* InGaZnO<sub>4</sub> in the amorphous state, Ga atom (bonded to 5 O; 3.90 Å from the defect) at an O vacancy (charge 0; the missing O was bonded to 2 In, 1 Ga and 1 Zn; nearest metals Ga at 1.4 Å, In at 2.0 Å, Zn at 2.5 Å, In at 2.7 Å and Zn at 3.2 Å): HSE06 on r²SCAN geometries (remark: such values missed their lab check; a learned potential made the glass; the sign means little, as η is near 1) ⁷¹Ga quadrupolar coupling constant C_Q -8.0 MHz